First-principles data

PBEsol on HSE06 geometries gives a pair made of interstitial N and Mn at the Ga position in wurtzite gallium mononitride (charge 0, spin 5/2, about C1 symmetry, nucleus: Ga with 4 N at 1.92 to 1.96 Å, 3.13 Å from the atom with the most spin) (remark: a state with opposed spins is lower; not HSE06's ground state; the sign means little, as η is near 1) a ⁶⁹Ga nuclear quadrupole coupling eQV_zz/h of -6.84 MHz.

DD-PBE0 on HSE06 geometries predicts that C at the O position in monoclinic gallium sesquioxide (charge -1, spin 1/2, on the O site with 3 Ga at a mean 1.87 Å, about Cs symmetry, nucleus: Ga with 4 O at 1.84 to 1.85 Å, 3.36 Å from the atom with the most spin, mean of 2 alike) (remark: the sign means little, as η is near 1) has a ⁶⁹Ga nuclear quadrupole coupling eQV_zz/h of -12.2 MHz.